Simulation summary

hafnon (hafnium silicate), vanadium on the hafnium site by r2SCAN → closest vanadium–oxygen distance, charge state -1 2.03 Å, displacement of V from the lattice site in charge state -1 0.18 Å, closest vanadium–oxygen distance, charge state -2 2.12 Å, displacement of V from the lattice site in charge state -2 0.30 Å